Computed values

formula  space group  system  theory  remark  result
B2 RuAl  Pm3̄m  -  optB88-vdW  without LO-TO splitting  highest-frequency Γ mode without LO–TO splitting 294 cm^-1
Na2SrGeBr6  R3  -  DFT-PBEsol  -  bulk modulus B 22 GPa
Na₂LaScSeS₃  Pm  biaxially strained by +2% in the (010) plane, cell otherwise fixed  DFT-r2SCAN  -  ε(0) 20
K₂TiTeO₆  Fm3̄m  cell parameters taken from K₂HfTeO₆  MGGAC  -  calculated band gap 1.7 eV